Cs2MgPb4 (P21), nonmagnetic calculation by PBE => average volume per atom 49.0 Å^3/atom
CaFe2AsP (P4/mmm) by r2SCAN => total magnetic moment per atom 0.00 μ_B/atom
SrBi2O6 (P63/mcm) by DD-r2SCANH with spin-orbit coupling => bandgap difference (lowest direct − fundamental, DD-r2SCANH) 0.25 eV
LiCuSe (P4/nmm) by r2SCAN => E_form -0.71 eV/atom
AgSrF4 (I4/mcm) by HSE06 => calculated band gap 3.16 eV
Eu(OH)3 (europium hydroxide) (P-1) by r2SCAN+rVV10 => average volume per atom 9.1 Å^3/atom
CeNi9Si4 (I4/mcm) by r2SCAN => total magnetic moment per atom 0.00 μ_B/atom
Na3BAs2 (Ibam) by HSE06 => calculated smallest direct gap 1.78 eV
BaMgSiO4 (P63) by DD-r2SCANH with spin-orbit coupling => bandgap difference (lowest direct − fundamental, DD-r2SCANH) 0.16 eV
Ca3In (P63/mmc) by r2SCAN => calculated band gap 0.00 eV
Ag2MgGeS4 (I-42m) by r2SCAN => E_form -0.63 eV/atom
PbMn19O20 (P1) by r2SCAN+U => E_form -1.91 eV/atom
Tl2HgTiTe4 (I-42m) by HSE06 => calculated smallest direct gap 1.57 eV
V4MoC5 (I4/m) by r2SCAN => E_form -0.40 eV/atom
NaLuS2 (C2/m) by r2SCAN => G-modulus 42 GPa, Young's modulus 102 GPa
LiIO3 (P63) by PBE => E_form -0.93 eV/atom; vs expt.: formation enthalpy -120.31 kcal/mol (298 K)